When Cd2 Hg2 Se1 Te3 (Pm) is calculated with Stillinger-Weber (force field), the bulk modulus K is 45 GPa. When Te (Pm-3m) is calculated with DFT-LDA, the bulk modulus K is 59 GPa. Experimentally, Te (P3121) has a bulk modulus of 23 GPa (298 K). When beta′-AgZn (Pm-3m) is calculated with DFT (PBE), the bulk modulus K is 91 GPa. We ran WC on fcc Ag and found that its bulk modulus K is 122 GPa. As measured, it has a bulk modulus of 105 GPa (adiabatic). We ran PET-OMat-S (machine-learned potential) on Sr3Mg3N4 (P2/m) (on the lattice of Ca3Mg3N4) and found that its bulk modulus K is 111 GPa. We ran SevenNet-l3i5 (machine-learned potential) on Cu3 Pt3 Sb1 Sn1 (Pmm2) and found that its bulk modulus K is 129 GPa. When As3 Cd6 Sb1 (R-3m) is calculated with MACE-MPA-0 (machine-learned potential), the bulk modulus K is 41 GPa. When Ta2NbC3 (Immm) is calculated with PET-OMAD-S (machine-learned potential), the bulk modulus K is 297 GPa. When In4P3As (P3m1) is calculated with SevenNet-l3i5 (machine-learned potential), the bulk modulus K is 55 GPa. When NiAs-type MgTe is calculated with DFT (PBE), the bulk modulus K is 46 GPa. We ran MACE-MPA-0 (machine-learned potential) on CdZnIn4O8 (F-43m) and found that its bulk modulus K is 130 GPa. We ran MACE-MPA-0 (machine-learned potential) on Ba2 O6 Ta1 Ti1 (Fm-3m) and found that its bulk modulus K is 154 GPa. When ZrSi4C5 (I-4) is calculated with SevenNet-l3i5 (machine-learned potential), the bulk modulus K is 187 GPa. We ran DFT (PBEsol) on rock-salt ZnS (Fm-3m) and found that its bulk modulus K is 100 GPa. In the lab, it shows a bulk modulus of 85 GPa (high-pressure phase, extrapolated to zero pressure, diamond-anvil powder XRD). When Pt1 Sn1 Y1 (F-43m) is calculated with DFT (PBEsol), the bulk modulus K is 104 GPa. When zinc-blende BeTe is calculated with DFT (PBEsol), the bulk modulus K is 61 GPa. Experimentally, it has a bulk modulus of 66.8 GPa.